r²SCAN with HSE06 band edges run on Mg3(BO3)F3 (space group P6_3/m, no. 176), Al_Mg, growth conditions most conducive to defect formation finished: E_f(q = +1, EF = E_VBM) = -3.93 eV
r2SCAN meta-GGA run on Mn2RuSi(100) (space group F-43m, no. 216), MnSi termination above MnRu finished: work function = 3.6 eV